Calculated properties

formula	symmetry	system	theory	remark	result
gaseous CF3CH2CF3	-	name: 1,1,1,3,3,3-hexafluoropropane	CCSD(T)//ωB97X-D3(BJ)	-	vertical ionization potential 14.19 eV; adiabatic ionization potential 12.83 eV
Ru(tmm)(CO)3 adsorbed on Ru(0001) precovered with 7.5 H per nm²	-	1.59 nm² cell, tmm: trimethylenemethane	rev-vdW-DF2	an adsorbed state may be short-lived	shortest bond from adsorbate Ru to surface Ru 2.64 Å; nearest-neighbour C_ads–Ru_surf distance 1.95 Å; nearest-neighbour H_ads–Ru_surf distance 1.97 Å; d_C–H of the adsorbed species 1.15 Å; d<sub>max</sub>(Ru-C) within the adsorbate 2.28 Å; maximum C–C bond distance in the adsorbate 1.49 Å
NiSi (nickel monosilicide)	Pnma, No. 62	Cu impurity, chemical potentials bounded by the elemental phases or spontaneous vacancy formation, competing compounds not considered	r²SCAN	not checked against measurements	activation energy for interstitial diffusion at equilibrium under Ni-rich conditions, referenced to the most stable site 3.19 eV; activation energy for interstitial diffusion at equilibrium under Si-rich conditions, referenced to the most stable site 2.84 eV
rutile germanium(IV) oxide	-	N substituting for O next to a vacant O site (N<sub>O</sub>–Va<sub>O</sub>), in the most stable geometry along its diffusion pathway	r²SCAN	a rival form or path lies close; not checked against measurements	relaxation volume (charge state +1, electron reservoir at the VBM) 3.7 Å³; Ω<sub>rel</sub> for q = +1 with E<sub>F</sub> at the conduction-band minimum 11.9 Å³
4H-carborundum	-	4H polytype, atom: Si with 4 C at 1.89 to 1.90 Å	r2SCAN ΔSCF	such values missed their lab check	Si 2p XPS chemical shift vs. the mean of all silicon sites in the defect-free crystal 0.02 eV
a-HfO<sub>2</sub> functionalized with OH at 6.7 groups/nm²	-	surface Hf atom (bonded to 6 O, and to S of the adsorbate; 3.3 Å below the adsorbate-free surface's top heavy atom) beside intact adsorbed HexSH, 0.84 nm⁻² coverage	PBEsol ΔSCF on r2SCAN+rVV10 geometries	its lab check passed, but had no case like this; one small patch, and a learned potential made the glass; its calibration, in a metal, may not carry over; less sure for a transition metal in a compound	Hf 4f7/2 XPS binding energy referred to the vacuum level of the surface before adsorption and calibrated to a single measured peak 20.35 eV
reaction AlH2(acac)* → AlH(acac)* + H* on Al/Rh-terminated RhAl(110)	-	acac: acetylacetonate	r2SCAN+rVV10//rev-vdW-DF2	the same calculation in rev-vdW-DF2 missed its lab check	forward activation barrier from the adsorbed reactant 0.05 eV; transition-state energy referenced to the vapor-phase reactant -3.65 eV
an O vacancy near the interface of amorphous HfO2 on amorphous InGaZnO4	-	4.1 Å into the amorphous InGaZnO4 from interface 2, at a site bonded to 1 Ga + 3 In	HSE06	one site in one model; shallow levels aren't counted; the defect moves or rebonds away from this site; a nearby site is lower; a lower state of another sort isn't counted; a lower structure may be missing	lowest-formation-energy charge state across the whole amorphous InGaZnO<sub>4</sub> band gap 2 e
the 180° domain wall on (21-30) in wurtzite InN	-	an IDB* with a kink every 2½ cells, whose step moves those kinks, at -2% biaxial strain across the polar axis	HSE06 on r2SCAN+rVV10 geometries	not checked against measurements; small changes of the gap are unreliable	calculated band gap (of a single domain, on the supercell's k-mesh) 0.71 eV; calculated band gap (with the walls, on the supercell's k-mesh) 0.77 eV; VBM energy measured from the VBM of a single domain 0.00 eV; CBM shift with respect to the single domain 0.05 eV
bare Al(111)	-	reaction RuCp2 → Ru(C5H5)* + C5H5* (dissociative adsorption), 1.10 nm² cell	r2SCAN+rVV10	-	zero-point vibrational contribution to the activation energy out of the adsorbed precursor state -0.07 eV; zero-point correction to E<sub>TS</sub>, with the separated reactants as the zero of energy -0.07 eV; zero-point correction to E<sub>ads</sub> before reaction 0.00 eV; ΔZPE of reaction (separated reactants → product) -0.04 eV
the gas-phase reaction Ga(NH2)2(NMe2) → Ga(NH2)(NMe2) + NH2	-	-	PBE0-D3(BJ)	-	length of the Ga-N bond to the dissociating ligand before dissociation 1.818 Å; total bond order to the leaving ligand (Wiberg-Mayer analysis) 0.96; relaxed bond stiffness (inverse compliance) of the bond being cleaved 306 N/m; total Bader charge of the departing ligand in the reactant complex -0.56 e; electronic bond dissociation energy without fragment relaxation 380 kJ/mol
gaseous SeH(tBu)⁺	-	doublet, cation of: (tert-butyl)hydridoselenium	ωB97X-D3(BJ)	-	net atomic charge of selenium in the Hirshfeld scheme 0.54 e; Hirshfeld charge of the monatomic H ligand on the Se center 0.11 e; Hirshfeld charge q(tBu) 0.35 e; Hirshfeld ρ<sub>s</sub>(Se) 0.89; spin population (Hirshfeld) of the terminal hydrogen attached to the central selenium 0.02; Hirshfeld spin population on the tert-butyl ligand 0.09